Simulation summary

PET-OMat-S+D3(BJ) (machine-learned potential) gives SnSi5N8 (space group Pm) a cell volume per atom of 11.3 Å³ per atom.

LAK predicts that the (010) facet of orthorhombic silver aluminate (3.4 Å slab) has an ionization potential of 6.33 eV.